Calculated properties

r2SCAN+rVV10 run on C5H12CuIN2S (P-1) finished: S quadrupolar coupling constant CQ (absolute value) = 35.3 MHz, highest NQR transition frequency for S = 17.8 MHz, principal component of the electric field gradient at the iodine site = 21.6 ×10²¹ V/m², (Vxx − Vyy)/Vzz at the I site = 0.13, I quadrupolar coupling constant CQ (absolute value) = 360 MHz, highest NQR transition frequency for I = 107 MHz
r2SCAN+rVV10 run on C₁₁H₁₆Cl₃N₃OV (P2₁, monoclinic) finished: V–Cl nearest-neighbor distance = 2.35 Å
HSE06 run on lithium vanadium pyrophosphate (P2₁, monoclinic) finished: calculated energy gap = 3.32 eV
r2SCAN+rVV10 run on ThCdI₆ (P-31m, trigonal) finished: principal component of the electric field gradient at the cadmium site = -1.35 ×10²¹ V/m², (Vxx − Vyy)/Vzz at the Cd site = 0.00, principal component of the electric field gradient at the thorium site = -4.36 ×10²¹ V/m², (Vxx − Vyy)/Vzz at the Th site = 0.00, Th quadrupolar coupling constant CQ (absolute value) = 328 MHz, highest NQR transition frequency for Th = 98.5 MHz
r2SCAN+rVV10 run on C₆H₈N₁₀ (P2₁/c, monoclinic) finished: electron band mass = 3.80 m_0
r2SCAN run on NiZnBi (P21/m) finished: average net Bader charge per Ni atom = -0.30 e, average net Bader charge per Zn atom = 0.16 e, average net Bader charge per Bi atom = 0.14 e
r2SCAN+rVV10 run on Ba₂SiAs₂ (P2₁/c, monoclinic) finished: slope of Eg versus pressure = -14.4 meV/GPa, calculated band gap volume deformation potential = 0.58 eV, calculated volume deformation potential of the minimum direct band gap = 0.36 eV, B = 40.2 GPa
r2SCAN run on NdBi2O4Br (P4/mmm) finished: principal component of the electric field gradient at the bismuth site = -19.8 ×10²¹ V/m², (Vxx − Vyy)/Vzz at the Bi site = 0.00, Bi quadrupolar coupling constant CQ (absolute value) = 202 MHz, highest NQR transition frequency for Bi = 33.7 MHz, principal component of the electric field gradient at the oxygen site = 7.46 ×10²¹ V/m², (Vxx − Vyy)/Vzz at the O site = 0.87
r2SCAN+rVV10 run on Ba2RhBi6 (P-3m1) finished: ε2^inter(0.5 eV) = 83, ε2^inter(0.75 eV) = 57, ε2^inter(1 eV) = 34, ε2^inter(1.25 eV) = 31, ε2^inter(1.5 eV) = 26, ε2^inter(2 eV) = 22
r2SCAN shifted to the HSE06 gap run on ZnSnAsP (Cc) finished: index of refraction at 589 nm along a principal axis tilted 48° from a = 3.90, index of refraction along b at a wavelength of 589 nm = 3.98, n at 589 nm along the indicatrix axis 13° from the crystallographic c axis = 4.04
r2SCAN run on V2AlC MAX phase (P63/mmc) finished: mean imaginary part of the interband dielectric function from 800 to 2500 nm = 23
r2SCAN run on CuPt₂Rh (R-3m, rhombohedral) finished: site-projected magnetic moment of Rh = 0.56 μB, site-projected magnetic moment of Pt = 0.17 μB, site-projected magnetic moment of Cu = 0.04 μB
r2SCAN run on In₂Zn₉La (R-3m, rhombohedral) finished: lightness (L*) = 90, redness (a*) = -1, b* = 1, CIELAB chroma C* = 2
r2SCAN run on NpBa₂Rb₃O₆ (C2/m, monoclinic) finished: m*_DOS (electrons) = 7.0 m_0, conduction band effective density of states Nc at 300 K = 4.6e+20 cm⁻³, energy difference from the first conduction band to the next with the same spin = 0.00 eV, exchange splitting between the conduction band minima of the two spin channels = 0.50 eV, hole effective mass = 26 m_0, m*_DOS,h = 10 m_0
r2SCAN+U+rVV10 run on MnRb₄Br₆ (R-3c, rhombohedral) finished: largest spin magnetic moment in an atom-centered sphere = 4.59 μB, splitting between spin-up and spin-down bands averaged over the top 1 eV of filled states = 0.003 eV, average spin splitting within 1 eV above the conduction band minimum = 0.004 eV, energy difference E_non-AM − EAM between the most stable non-altermagnetic and altermagnetic orders = 0.0 meV per magnetic atom
r2SCAN run on CaCu2Zn (P63/mmc) finished: bulk modulus B0 = 59 GPa